{"formula": "orthorhombic Cu1 Sc2 Y1(1 1 0)", "sg": "Cmcm", "case": "8.5 Å film", "xc": "r2SCAN+rVV10", "mean density of states in a window of roughly ±0.2 eV centred on EF [states/eV per atom]": 1.263}
{"formula": "tetragonal Cu4 Ru1 Y5(1 1 0)", "sg": "P4/mmm", "case": "9.6 Å film", "xc": "HSE", "mean density of states in a window of roughly ±0.2 eV centred on EF [states/eV per atom]": 0.642}
{"formula": "Co3PtPd", "sg": "R3m", "xc": "r²SCAN", "mean density of states in a window of roughly ±0.2 eV centred on EF [states/eV per atom]": 0.799, "spin polarization near the Fermi level [%]": -64.40, "polycrystalline shear modulus in the Voigt-Reuss-Hill approximation [GPa]": 91.89, "Young's modulus (Voigt–Reuss–Hill average) [GPa]": 241.6, "C11 [GPa]": 382.1, "C12 [GPa]": 150.6}
{"formula": "monoclinic Bi2 Rh2 Sr1(0 1 0)", "sg": "P21/m", "case": "9.5 Å film", "xc": "r²SCAN", "mean density of states in a window of roughly ±0.2 eV centred on EF [states/eV per atom]": 0.665}
{"formula": "Au8Sb", "case": "(110) film, about 13 Å thick", "xc": "r²SCAN", "mean density of states in a window of roughly ±0.2 eV centred on EF [states/eV per atom]": 0.370}
{"formula": "tetragonal Ir8 Ru1(1 1 0)", "sg": "I4/mmm", "case": "5.7 Å film", "xc": "HISS", "remark": "doubtful", "mean density of states in a window of roughly ±0.2 eV centred on EF [states/eV per atom]": 0.888}
{"formula": "Sc3 Se1 Si1", "case": "(100)-oriented film, about 15 Å thick (on the ordered crystal's own axes), with Fe for the outermost Sc", "xc": "r²SCAN", "mean density of states in a window of roughly ±0.2 eV centred on EF [states/eV per atom]": 0.605, "spin polarization near the Fermi level [%]": -5.00, "maximum site-projected spin moment [μB]": 2.354}
{"formula": "tetragonal Pd3 Sc2 Y1(1 1 0)", "sg": "P4/mmm", "case": "4.7 Å film", "xc": "r²SCAN", "mean density of states in a window of roughly ±0.2 eV centred on EF [states/eV per atom]": 0.729}
{"formula": "orthorhombic Mo1 Nb2 W2", "sg": "Fmm2", "xc": "GGA-PBEsol", "mean density of states in a window of roughly ±0.2 eV centred on EF [states/eV per atom]": 0.534, "polycrystalline shear modulus in the Voigt-Reuss-Hill approximation [GPa]": 104.0, "Young's modulus (Voigt–Reuss–Hill average) [GPa]": 274.0, "Voigt-Reuss-Hill Poisson ratio ν_VRH": 0.318, "longitudinal sound velocity vl (polycrystalline) [km s⁻¹]": 5.419, "speed of sound (shear waves, polycrystal) [km s⁻¹]": 2.800}
{"formula": "orthorhombic As1 Hf1(0 0 1)", "sg": "Cmcm", "case": "10.9 Å film", "xc": "r2SCAN+SOC", "mean density of states in a window of roughly ±0.2 eV centred on EF [states/eV per atom]": 0.447}
{"formula": "Pt4Sn", "sg": "I4/m", "case": "(100) surface, 9.4 Å film", "xc": "GGA-PBEsol", "mean density of states in a window of roughly ±0.2 eV centred on EF [states/eV per atom]": 0.808}
{"formula": "orthorhombic Ca3 In1 Mg1(0 0 1)", "sg": "Cmcm", "case": "10.9 Å film", "xc": "LDA", "mean density of states in a window of roughly ±0.2 eV centred on EF [states/eV per atom]": 0.730}
{"formula": "hexagonal Au1 Pt2 Y3 Zn3(10-10)", "sg": "P-62m", "case": "12.6 Å film", "xc": "HSE", "mean density of states in a window of roughly ±0.2 eV centred on EF [states/eV per atom]": 0.562}
{"formula": "orthorhombic Ba1 Ir2 Sn2(0 1 0)", "sg": "Fddd", "case": "8.6 Å film", "xc": "HSE", "mean density of states in a window of roughly ±0.2 eV centred on EF [states/eV per atom]": 0.408}
{"formula": "cubic B1 Bi2 Pd6", "sg": "Fm-3m", "xc": "vdW-DF", "remark": "doubtful", "mean density of states in a window of roughly ±0.2 eV centred on EF [states/eV per atom]": 0.432}
{"formula": "orthorhombic Al1 La2 Ru2(1 0 0)", "sg": "Immm", "case": "8.0 Å film", "xc": "GGA-PBEsol", "mean density of states in a window of roughly ±0.2 eV centred on EF [states/eV per atom]": 0.619}
{"formula": "rhombohedral Fe3 Ni5(11-20)", "sg": "R3m", "case": "6.2 Å film", "xc": "r²SCAN", "mean density of states in a window of roughly ±0.2 eV centred on EF [states/eV per atom]": 0.880, "spin polarization near the Fermi level [%]": -66.44, "maximum site-projected spin moment [μB]": 3.256}
{"formula": "trigonal Au3 Rh2 Zn4(10-10)", "sg": "P-3m1", "case": "11.1 Å film", "xc": "GGA-PBEsol", "mean density of states in a window of roughly ±0.2 eV centred on EF [states/eV per atom]": 0.394}
{"formula": "rhombohedral Au1 Ni3 Sb8(0001)", "sg": "R-3", "case": "10.9 Å film", "xc": "GGA-PBEsol", "mean density of states in a window of roughly ±0.2 eV centred on EF [states/eV per atom]": 0.547}
{"formula": "monoclinic Ba1 Ca8 Sr4(1 0 0)", "sg": "C2/m", "case": "18.9 Å film", "xc": "HSE", "mean density of states in a window of roughly ±0.2 eV centred on EF [states/eV per atom]": 1.064}
{"formula": "tetragonal Au1 Ir1 Sn4(1 0 1)", "sg": "P4/mmm", "case": "15.0 Å film", "xc": "r2SCAN+SOC", "mean density of states in a window of roughly ±0.2 eV centred on EF [states/eV per atom]": 0.395}
{"formula": "tetragonal Co5 Mn3 Ni2(1 1 0)", "sg": "P4/mmm", "case": "6.9 Å film", "xc": "r²SCAN", "remark": "not the ground state", "mean density of states in a window of roughly ±0.2 eV centred on EF [states/eV per atom]": 0.630, "spin polarization near the Fermi level [%]": -52.79, "maximum site-projected spin moment [μB]": 4.075}
{"formula": "tetragonal In3 Sn1(1 0 0)", "sg": "I4/mmm", "case": "9.4 Å film", "xc": "optB88-vdW", "remark": "doubtful", "mean density of states in a window of roughly ±0.2 eV centred on EF [states/eV per atom]": 0.569}
{"formula": "Ca2Pd6Ga", "sg": "C2/m", "xc": "r²SCAN", "mean density of states in a window of roughly ±0.2 eV centred on EF [states/eV per atom]": 0.326}